[rev-vdW-DF2] otherwise H-passivated Si(001)-(2×1) surface, band of the bend of GeH bonded to Cl and two Si (the lower in wavenumber of 2 such; one mode per cell) at the reacting site before the step Cl* + H* → HCl(g) (with one atom from each of two neighbouring top atoms that aren't dimerised (GeH-Cl and GeH-H); each site atom also has an outer H), supercell cross-section 2.4 nm²: harmonic frequency = 565 cm-1
[r2SCAN+rVV10] hydroxylated α-cristobalite SiO2(101) (single silanols, 4.9 OH/nm²), band of the bend of OH bonded to Si (mixed with the motion of the slab's own bonds; Si-O stretch of OH bonded to Si; the higher in wavenumber of 2 such; 5 modes per cell) at the reacting site before the step O-H* + Si(nPr)(OMe)3 → O-Si(nPr)(OMe)2* + MeOH, supercell cross-section 1.6 nm² (remark: such values missed their lab check in r2SCAN+rVV10): intensity-weighted average harmonic wavenumber = 962 cm-1
[DFT (PBEsol)] NH2/NH-terminated β-Si3N4(0001) (6.0 NH2 nm⁻², 6.0 NH nm⁻²), band of the symmetric Si-Cl stretch of Cl bonded to Si (mixed with the skeletal bend at Si bonded to C, two Cl and N; one mode per cell) at the reacting site after the step N-H* + Si(nPr)Cl3 → N-Si(nPr)Cl2* + HCl, supercell cross-section 1.5 nm² (remark: such values missed their lab check in r2SCAN+rVV10; the product may have lower forms; less sure, as it couples to atoms that were held): harmonic frequency = 469 cm-1